Computed values

compound, symmetry, case, method, remark, result, measured
Ta5N6, P63/mcm, (11-20) facet, r2SCAN, -, surface energy per unit area 2.34 J/m^2, -
Al4SnC4, P63mc, -, r2SCAN, -, K0 163 GPa, -
MgGeTeO6, P312, -, r2SCAN+rVV10, -, K0 144 GPa, -
Y2WO6, P212121, -, r2SCAN, -, magnetic moment per atom 0.00 μ_B/atom, -
Cs2Te3, Immm, -, r2SCAN+rVV10, -, formation energy -0.92 eV per atom, -
Hf5Te4, I4/m, -, r2SCAN, -, average volume per atom 24.2 Å3/atom, -
Ag2ZnSnTe4, I-4, -, HSE06, -, theoretical Eg^dir 0.86 eV, -
Dy2S3, Pnma, -, HSE06, 4f levels left out, theoretical band-gap energy 1.30 eV, band gap = 1.77 eV (orthorhombic)
WC-type NbN, P-6m2, -, r2SCAN+rVV10, -, formation energy -1.41 eV per atom, NbN (phase not stated): formation enthalpy = -59 kcal/mol (298 K)
Zr6CoIn2, P-62m, -, r2SCAN, -, lowest formation energy of an AB + BA antisite defect pair 0.83 eV, -
CuNbO3, C2, -, r2SCAN, -, formation energy -2.13 eV per atom, -
CaPt3Si2, C2/m, -, r2SCAN, -, mass per unit volume 10.85 g/cm^3; decomposition energy ΔEd (compound minus competing phases) 36 meV atom⁻¹; cohesion energy 5.70 eV per atom; DOS at EF 0.28 per eV per atom, -